Simulation summary

With LDA, we obtain for TiPdAl [P63/mmc, hexagonal] a density of states N(E) averaged over approximately EF ± 0.2 eV of 0.744 states/eV per atom.
Calculations on RaPdI6 [R-3m, rhombohedral] with r²SCAN yield a density of states N(E) averaged over approximately EF ± 0.2 eV of 0.253 states/eV per atom.
With HISS+SOC, we obtain for L12 Pt3Sn (-0.5% biaxial strain in the (111) plane) a density of states N(E) averaged over approximately EF ± 0.2 eV of 0.258 states/eV per atom, a Fermi-surface average of vF of 2.914 10⁵ m/s, an energy difference ΔE with respect to the unstrained lattice of 0.894 meV per atom and an average in-plane stress (σxx + σyy)/2 (tensile > 0) of -1.781 GPa.
Calculations on TiLi2 [P6/mmm, hexagonal] (on the lattice of TiAg2) with GGA-PBEsol yield a density of states N(E) averaged over approximately EF ± 0.2 eV of 0.954 states/eV per atom, a Fermi-surface average of vF of 2.813 10⁵ m/s, a direction-averaged Drude plasma frequency of 3.747 eV, an ωp (basal plane) of 3.276 eV, a c-axis Drude plasma frequency of 4.545 eV and a ρ0λ averaged over transport directions of 10.94 10⁻¹⁶ Ω m².
With vdW-DF-cx, we obtain for SrAu2ZnGa [I-4m2] a density of states N(E) averaged over approximately EF ± 0.2 eV of 0.465 states/eV per atom.
Calculations on Ga3AlN3Sb [Cm, monoclinic] (-2.4% biaxial strain in the (001) plane) with r²SCAN yield a density of states N(E) averaged over approximately EF ± 0.2 eV of 0.043 states/eV per atom, an energy difference ΔE with respect to the unstrained lattice of 9.754 meV per atom and an average in-plane stress (σxx + σyy)/2 (tensile > 0) of -4.587 GPa.
With WC, we obtain for LaPt2Zn3 [P6/mmm, hexagonal] a density of states N(E) averaged over approximately EF ± 0.2 eV of 0.453 states/eV per atom.
Calculations on HfTiMnNi [P4mm, tetragonal] with r²SCAN yield a density of states N(E) averaged over approximately EF ± 0.2 eV of 0.653 states/eV per atom and a Fermi-surface average of vF of 3.481 10⁵ m/s.